* Sb₂TeO₆ [Ccce]: PBEsol m_h* (harmonic average over directions) 1.314 m_0, median photon energy of the optical transitions 5.021 eV